DFT results

Crystal	Case	Functional	Remark	Result
transition state for O penetration into the Si-terminated ZrSi₂(021) surface	axes c < a < b, the most weakly bound atom of an adsorbed layer of 9.8 O atoms/nm² (6 per cell), with the others left on the surface, between its most stable site up to 2.58 Å deep and that 2.58 to 5.16 Å deep	rev-vdW-DF2	-	height of the oxygen atom over the uppermost atoms of the pristine surface -3.31 Å; distance from the oxygen atom to its nearest silicon neighbor 1.67 Å; distance from the oxygen atom to its nearest zirconium neighbor 2.20 Å; distance from O to its nearest O neighbor in the adlayer 3.83 Å; partial charge on O from Bader analysis -1.51 e
O/W(110)	O coverage 10.5 atoms/nm² (6 per cell), most weakly bound adatom at its most stable site, the rest staying adsorbed	rev-vdW-DF2	-	height of the oxygen atom over the uppermost atoms of the pristine surface 1.28 Å; distance from the oxygen atom to its nearest tungsten neighbor 2.03 Å; distance from O to its nearest O neighbor in the adlayer 2.71 Å; partial charge on O from Bader analysis -1.04 e
subsurface O interstitial in Rh(111)	weakest-bound O at 14.2 atoms/nm² (8/cell), most stable site at 2.15–4.3 Å depth, others still adsorbed	rev-vdW-DF2	-	height of the oxygen atom over the uppermost atoms of the pristine surface -2.73 Å; distance from the oxygen atom to its nearest rhodium neighbor 1.89 Å; distance from O to its nearest O neighbor in the adlayer 4.23 Å; partial charge on O from Bader analysis -0.80 e
subsurface O interstitial in Ru(10-10)	10 O adatoms per cell (14.4 nm⁻²), the most weakly bound one moved to its preferred subsurface site no deeper than 2.15 Å while the rest remain adsorbed	rev-vdW-DF2	-	height of the oxygen atom over the uppermost atoms of the pristine surface -0.50 Å; distance from the oxygen atom to its nearest ruthenium neighbor 1.93 Å; d(O–nearest O) 2.35 Å; distance from O to its nearest O neighbor in the adlayer 2.35 Å; partial charge on O from Bader analysis -0.95 e
subsurface interstitial O under the Si/Ti-terminated TiSi(210) surface	axes b < c < a, the most weakly bound atom of an adsorbed layer of 5.1 O atoms/nm² (5 per cell), with the others left on the surface, most stable site up to 2.15 Å deep	rev-vdW-DF2	-	height of the oxygen atom over the uppermost atoms of the pristine surface -1.58 Å; distance from the oxygen atom to its nearest titanium neighbor 1.98 Å; distance from the oxygen atom to its nearest silicon neighbor 2.41 Å; distance from O to its nearest O neighbor in the adlayer 3.79 Å; partial charge on O from Bader analysis -1.30 e
transition state for O penetration into the Al-terminated NiAl(100) surface	O areal density 1.5 nm⁻², path endpoints: lowest-energy sites on the surface and up to 2.15 Å below it	rev-vdW-DF2	run without spin, though it may be magnetic	height of the oxygen atom over the uppermost atoms of the pristine surface -1.28 Å; distance from the oxygen atom to its nearest nickel neighbor 1.93 Å; distance from the oxygen atom to its nearest aluminum neighbor 1.94 Å; partial charge on O from Bader analysis -1.70 e
O absorbed interstitially just under the Si-terminated NbSi₂(10-12) surface	weakest-bound O at 9.8 atoms/nm² (10/cell), most stable site at 2.15–4.3 Å depth, others still adsorbed	rev-vdW-DF2	the layer reconstructs the surface, and other reconstructions may be lower	height of the oxygen atom over the uppermost atoms of the pristine surface -3.36 Å; distance from the oxygen atom to its nearest silicon neighbor 1.73 Å; distance from the oxygen atom to its nearest niobium neighbor 2.29 Å; distance from O to its nearest O neighbor in the adlayer 4.22 Å; partial charge on O from Bader analysis -1.66 e